DFT results

Formula; Case; Theory; Remark; ¹⁷O quadrupole coupling C_Q (eQV_zz/h) [MHz]; EFG asymmetry parameter η
amorphous In2O3; "O atom (of a hydroxyl; neighbours In at 2.17 Å (which has 5 O), In at 2.33 Å (6 O), In at 2.43 Å (5 O); H at 0.995 Å; 1.0 Å from the defect) at interstitial H (charge -1; as a hydroxyl; nearest metals In at 2.5 Å, In at 2.6 Å, In at 2.8 Å, In at 2.8 Å and In at 3.0 Å)"; DFT (r2SCAN); "such values missed their lab check; a learned potential made the glass; it may ionize in a larger cell; metals trap two of the electrons, and in HSE06 such forms are almost never as stable as charge +1; includes a lasting rearrangement of the glass"; -3.76; 0.72